Calculated properties

Q: What does RS-DDH give for InGa3P2As2 in P3m1 (at 2 GPa)?
A: The calculated energy gap is 1.33 eV.

Task: estimate the HSE06 result for β1-AlCu<sub>3</sub> (uniaxial strain ε = -0.75% along [111]).
Answer: calculated energy gap 0.00 eV

Task: estimate the vdW-DF3-opt2 result for CdRhIrTi in I-4m2 (lattice parameters set to TiIrRhIn values).
Answer: calculated energy gap 0.00 eV

Q: What does HSE06 give for Bi<sub>2</sub>FeBa<sub>3</sub>O<sub>9</sub> in P-3m1 (sheared by +6.75% between the [11-20] and [1-100] axes)?
A: The calculated energy gap is 0.00 eV.

Task: estimate the HSE06 result for AlSr<sub>5</sub> in R32 (lattice parameters set to Sr<sub>5</sub>Mg values).
Answer: calculated energy gap 0.00 eV

Q: What does QSGW give for Zn<sub>2</sub>BeSe<sub>3</sub> in P3m1 (under 1 GPa pressure)?
A: The calculated energy gap is 3.95 eV.

Q: What does HSE06 give for AlMg<sub>2</sub>NaS<sub>4</sub> in I-42m ((100) biaxial strain, ε = -1.2%)?
A: The calculated energy gap is 4.51 eV.

Task: estimate the PBEsol result for Cu<sub>5</sub>IrTi<sub>2</sub> in C222.
Answer: calculated energy gap 0.00 eV

Task: estimate the WC result for Zn<sub>2</sub>PdNiAs<sub>2</sub> in P-4m2.
Answer: calculated energy gap 0.00 eV

Task: estimate the HSE06 result for AlCo<sub>2</sub>Ge<sub>2</sub> in P-3m1 ((0001) biaxial strain, ε = +1%).
Answer: calculated energy gap 0.00 eV

Task: estimate the CAM-B3LYP result for ScGe2NbO8 in I-4.
Answer: calculated energy gap 7.83 eV

Q: What does r2SCAN+rVV10 give for AlGa<sub>2</sub>B<sub>2</sub>N<sub>5</sub> in Imm2?
A: The calculated energy gap is 3.42 eV.